First-principles data

two-step thermal ALD of Ru on Ru(0001), with a [RuCl₂(CO)₃]2 dose followed by a NH₃ dose, doses: 10 Pa for 2 s then 100 Pa for 10 s, with 5 s purges by a mean-field microkinetic model on rev-vdW-DF2 (worse than guessing on published processes) (remark: this model missed its lab check; depends on steps whose barriers are unknown; the model has no sink for the precursor's carbon, so any that stays limits growth; by-products leave only because the model's crowding weakens their binding; unlimited, CVD-like growth from an endless supply of gas) => net number of Ru atoms deposited per unit area per cycle at 300 °C 0.39 atoms/nm², net number of Ru atoms deposited per unit area per cycle at 400 °C 19 atoms/nm²